DFT results

N2O on the Ru(0001) surface at a 2,3-dimethyl-1,3-butadiene precoverage of 1.3 molecules nm⁻², 1.59 nm² cell, dmbd: 2,3-dimethylbutadiene | rev-vdW-DF2 (remark: this method missed its lab check on clean surfaces) | binding energy to the surface (negative if bound) -1.37 eV